NTa (P-6m2) by RPBE on rescaled r2SCAN geometries (remark: not checked against measurements) -> bulk ballistic conductance per area at 300 K (along [1-210]) 0.0413 ×10¹⁵ S/m²
RuSi (Pm-3m) by r²SCAN (remark: not checked against measurements) -> bulk ballistic conductance per area at 300 K (along [001]) 0.433 ×10¹⁵ S/m²
AlRu (Pm-3m) by RPBE on rescaled r2SCAN geometries (remark: not checked against measurements) -> bulk ballistic conductance per area at 300 K (along [1-10]) 1.33 ×10¹⁵ S/m²
AlRh (Pm-3m) by PBEsol on rescaled r2SCAN geometries (remark: not checked against measurements) -> bulk ballistic conductance per area at 300 K (along [111]) 0.430 ×10¹⁵ S/m²
NiAl (Pm-3m) by RPBE on rescaled r2SCAN geometries (remark: not checked against measurements) -> bulk ballistic conductance per area at 300 K (along [100]) 0.966 ×10¹⁵ S/m²
Co (Fm-3m) by r2SCAN on rescaled PBEsol geometries (remark: not checked against measurements) -> bulk ballistic conductance per area at 300 K (along [011]) 1.30 ×10¹⁵ S/m²
AlCo (Pm-3m) by PBEsol (remark: not checked against measurements) -> bulk ballistic conductance per area at 300 K (along [100]) 0.486 ×10¹⁵ S/m²
Ir (Fm-3m) by RPBE on rescaled r2SCAN geometries (remark: not checked against measurements) -> bulk ballistic conductance per area at 300 K (along [001]) 2.01 ×10¹⁵ S/m²
AlPt (P213) by PBEsol on rescaled r2SCAN geometries (remark: not checked against measurements) -> bulk ballistic conductance per area at 300 K (along [1-10]) 0.203 ×10¹⁵ S/m²
MoSi2 (I4/mmm) by RPBE on rescaled r2SCAN geometries (remark: not checked against measurements) -> bulk ballistic conductance per area at 300 K (along [110]) 0.116 ×10¹⁵ S/m²
Al3Sc (Pm-3m) by PBEsol on rescaled r2SCAN geometries (remark: not checked against measurements) -> bulk ballistic conductance per area at 300 K (along [10-1]) 0.576 ×10¹⁵ S/m²
NZr (Fm-3m) by r²SCAN (remark: not checked against measurements) -> bulk ballistic conductance per area at 300 K (along [110]) 1.13 ×10¹⁵ S/m²
MoP (P-6m2) by PBEsol + non-self-consistent spin-orbit coupling on rescaled r2SCAN geometries (remark: not checked against measurements) -> bulk ballistic conductance per area at 300 K (along [10-10]) 0.619 ×10¹⁵ S/m²
NTi (Fm-3m) by PBEsol on rescaled r2SCAN geometries (remark: not checked against measurements) -> bulk ballistic conductance per area at 300 K (along [100]) 1.13 ×10¹⁵ S/m²
Au (Fm-3m) by PBEsol + non-self-consistent spin-orbit coupling on rescaled r2SCAN geometries (remark: not checked against measurements) -> bulk ballistic conductance per area at 300 K (along [1-10]) 0.917 ×10¹⁵ S/m²
Ni2Si (Pnma) by r²SCAN (remark: not checked against measurements) -> bulk ballistic conductance per area at 300 K (along [100]) 0.680 ×10¹⁵ S/m²
Al (Fm-3m) by PBEsol on rescaled r2SCAN geometries (remark: not checked against measurements) -> bulk ballistic conductance per area at 300 K (along [1-10]) 1.46 ×10¹⁵ S/m²
Pt (Fm-3m) by RPBE on rescaled PBEsol geometries (remark: not checked against measurements) -> bulk ballistic conductance per area at 300 K (along [1-10]) 2.01 ×10¹⁵ S/m²
NbP (I41md) by RPBE on rescaled r2SCAN geometries (remark: not checked against measurements) -> bulk ballistic conductance per area at 300 K (along [1-10]) 0.0684 ×10¹⁵ S/m²
Ru (P63/mmc) by PBEsol + non-self-consistent spin-orbit coupling on rescaled r2SCAN geometries (remark: not checked against measurements) -> bulk ballistic conductance per area at 300 K (along [1-100]) 1.41 ×10¹⁵ S/m²
NiSi (Pnma) by r²SCAN (remark: not checked against measurements) -> bulk ballistic conductance per area at 300 K (along [010]) 0.566 ×10¹⁵ S/m²
Ag (Fm-3m) by RPBE on rescaled r2SCAN geometries (remark: not checked against measurements) -> bulk ballistic conductance per area at 300 K (along [110]) 0.867 ×10¹⁵ S/m²
Mo (Im-3m) by RPBE on rescaled r2SCAN geometries (remark: not checked against measurements) -> bulk ballistic conductance per area at 300 K (along [111]) 1.22 ×10¹⁵ S/m²
Al3Ti (I4/mmm), D022 structure by PBEsol on rescaled r2SCAN geometries (remark: not checked against measurements) -> bulk ballistic conductance per area at 300 K (along [1-1-1]) 0.514 ×10¹⁵ S/m²
AlMo3 (Pm-3n) by PBEsol on rescaled r2SCAN geometries (remark: not checked against measurements) -> bulk ballistic conductance per area at 300 K (along [111]) 0.497 ×10¹⁵ S/m²
WC (P-6m2) by PBEsol on rescaled r2SCAN geometries (remark: not checked against measurements) -> bulk ballistic conductance per area at 300 K (along [0001]) 0.245 ×10¹⁵ S/m²
Nb (Im-3m) by PBEsol on rescaled r2SCAN geometries (remark: not checked against measurements) -> bulk ballistic conductance per area at 300 K (along [1-1-1]) 1.92 ×10¹⁵ S/m²
NbSi2 (P6222) by PBEsol + non-self-consistent spin-orbit coupling on rescaled r2SCAN geometries (remark: not checked against measurements) -> bulk ballistic conductance per area at 300 K (along [1-210]) 0.360 ×10¹⁵ S/m²
W (Im-3m) by PBEsol on rescaled r2SCAN geometries (remark: not checked against measurements) -> bulk ballistic conductance per area at 300 K (along [10-1]) 0.907 ×10¹⁵ S/m²
Al2Cu (I4/mcm) by r²SCAN (remark: not checked against measurements) -> bulk ballistic conductance per area at 300 K (along [100]) 0.928 ×10¹⁵ S/m²
Pd2Si (P-62m) by RPBE on rescaled r2SCAN geometries (remark: not checked against measurements) -> bulk ballistic conductance per area at 300 K (along [2-1-10]) 0.359 ×10¹⁵ S/m²
AsTa (I41md) by PBEsol on rescaled r2SCAN geometries (remark: not checked against measurements) -> bulk ballistic conductance per area at 300 K (along [100]) 0.0405 ×10¹⁵ S/m²